Simulation summary

When the La-Zn compound LaZn in Cmcm, #63 is calculated with r²SCAN, the real permittivity ε′ at 633 nm is -12 and the imaginary part of the dielectric constant at a wavelength of 633 nm is 20.
When the Au-Ga-Sn compound Au4Ga2Sn in Cmmm, #65 is calculated with r²SCAN, the real permittivity ε′ at 633 nm is -23 and the imaginary part of the dielectric constant at a wavelength of 633 nm is 18.